{"compound": "H-covered Ag(111) at a coverage of 1.2 H atoms/nm², starting from the clean surface", "system": "0.86 nm^2 surface supercell", "method": "r²SCAN+rVV10", "broken back-bond count per simulation cell": 0}
{"compound": "initially bare GaAs(110), after adsorbing 0.7 HCl per nm²", "system": "1.35 nm² cell", "method": "r²SCAN+rVV10", "broken back-bond count per simulation cell": 0}
{"compound": "F-covered Au(100) at a coverage of 0.7 F atoms/nm², starting from the clean surface", "system": "1.34 nm^2 surface supercell", "method": "r²SCAN+rVV10", "broken back-bond count per simulation cell": 0}
{"compound": "initially bare 4H-SiC(11-20), after adsorbing 3.7 H per nm²", "system": "1.07 nm² cell", "method": "r²SCAN+rVV10", "broken back-bond count per simulation cell": 0}
{"compound": "Ir(111) + 0.25 ML O (fcc hollow, 2×2) + 11.8 F/nm²", "system": "1.02 nm^2 surface supercell", "method": "r²SCAN+rVV10", "remark": "a rebuilt layer, which a real surface needn't reach; r2SCAN+rVV10's magnetism here may be an artefact", "broken back-bond count per simulation cell": 15}
{"compound": "S-covered Ru(10-10) at a coverage of 4.4 S atoms/nm², starting from the clean surface", "system": "0.92 nm^2 surface supercell", "method": "r²SCAN+rVV10", "remark": "r2SCAN+rVV10's magnetism here may be an artefact", "broken back-bond count per simulation cell": 0}
{"compound": "Si(111) bearing one F per top Si atom, following adsorption of 5.2 F per nm²", "system": "1.15 nm^2 surface supercell", "method": "r²SCAN+rVV10", "remark": "a rebuilt layer, which a real surface needn't reach", "broken back-bond count per simulation cell": 7}
{"compound": "β-Si3N4(0001) surface bearing 6.0 OH and 6.0 NH per nm², with 5.3 HF per nm² adsorbed", "system": "1.50 nm^2 surface supercell", "method": "r²SCAN+rVV10", "remark": "a rebuilt layer, which a real surface needn't reach; the starting surface has a lower form", "broken back-bond count per simulation cell": 11}
{"compound": "initially bare Cu2O(111), after adsorbing 4.8 HBr per nm²", "system": "1.24 nm² cell", "method": "r²SCAN+rVV10", "remark": "a rebuilt layer, which a real surface needn't reach", "broken back-bond count per simulation cell": 12}
{"compound": "pristine monoclinic WO3(001) slab after adding 3.7 HBr per nm² as adsorbate", "system": "1.08 nm^2 surface supercell", "method": "r²SCAN+rVV10", "broken back-bond count per simulation cell": 0}
{"compound": "initially bare (100) surface of MgO after O→S exchange of 11.4 per nm²", "system": "1.41 nm^2 surface supercell", "method": "r²SCAN+rVV10", "remark": "a rebuilt layer, which a real surface needn't reach; the slab may be too thin", "broken back-bond count per simulation cell": 12}
{"compound": "initially clean amorphous InGaZnO4 with 6.0 O atoms per nm² each replaced by 2 Cl", "system": "1.16 nm^2 surface supercell", "method": "r²SCAN+rVV10", "remark": "a rebuilt layer, which a real surface needn't reach; one patch of a glass that a learned potential made", "broken back-bond count per simulation cell": 5}
{"compound": "GaN(10-10), with one NH2 on each top Ga and one H on each top N, after replacing 6.1 NH2 per nm² by Cl", "system": "0.99 nm² cell", "method": "r²SCAN+rVV10", "broken back-bond count per simulation cell": 0}
{"compound": "initially bare hexagonal La2O3(0001), after adsorbing 5.8 HBr per nm²", "system": "1.20 nm² cell", "method": "r²SCAN+rVV10", "remark": "a rebuilt layer, which a real surface needn't reach", "broken back-bond count per simulation cell": 10}
{"compound": "ZrN(100) + 2.4 Cl/nm² (adsorbed on the bare surface)", "system": "0.84 nm^2 surface supercell", "method": "r²SCAN+rVV10", "broken back-bond count per simulation cell": 0}
{"compound": "bare tetragonal SrTiO3(001), TiO2-ended, after 7.4 O per nm² were each replaced by 2 Cl", "system": "1.21 nm^2 surface supercell", "method": "r²SCAN+rVV10", "remark": "a rebuilt layer, which a real surface needn't reach", "broken back-bond count per simulation cell": 20}
{"compound": "initially bare α-quartz SiO2(0001), closed by siloxane bridges, after replacing 7.0 O per nm² by S", "system": "1.44 nm^2 surface supercell", "method": "r²SCAN+rVV10", "broken back-bond count per simulation cell": 0}
{"compound": "anatase-phase TiO2(001) slab, originally clean, partially S-exchanged (3.1 O per nm² replaced)", "system": "1.28 nm^2 surface supercell", "method": "r²SCAN+rVV10", "remark": "the starting surface has a lower form", "broken back-bond count per simulation cell": 0}
{"compound": "initially bare Ge(100), with buckled dimers (p(2×2)), after adsorbing 6.3 I per nm²", "system": "1.28 nm² cell", "method": "r²SCAN+rVV10", "broken back-bond count per simulation cell": 0}
{"compound": "diamond(111), with one H on each top C atom, after replacing 18.3 H per nm² by F", "system": "0.88 nm² cell", "method": "r²SCAN+rVV10", "broken back-bond count per simulation cell": 0}
{"compound": "α-Al2O3(1-102) (initially bare) after replacement of 4.1 O/nm² with 2 Br per O", "system": "1.22 nm^2 surface supercell", "method": "r²SCAN+rVV10", "remark": "a rebuilt layer, which a real surface needn't reach", "broken back-bond count per simulation cell": 12}
{"compound": "initially clean (010) facet of α-phase MoO3 with HF adsorbed to a surface density of 7.0 × 10¹⁴ molecules/cm²", "system": "1.29 nm^2 surface supercell", "method": "r²SCAN+rVV10", "remark": "a rebuilt layer, which a real surface needn't reach; the slab may be too thin", "broken back-bond count per simulation cell": 7}
{"compound": "AlN(0001) after 2.0 HCl per nm² adsorb on a surface having three Al–NH2 and one Al–NH3 per four top-layer Al atoms", "system": "1.00 nm^2 surface supercell", "method": "r²SCAN+rVV10", "remark": "a rebuilt layer, which a real surface needn't reach; the polar slab has an unscreened field", "broken back-bond count per simulation cell": 3}
{"compound": "initially bare wurtzite ZnO(10-10) with 3.0 O per 100 Å² each replaced by 2 Br", "system": "1.34 nm^2 surface supercell", "method": "r²SCAN+rVV10", "remark": "a rebuilt layer, which a real surface needn't reach", "broken back-bond count per simulation cell": 2}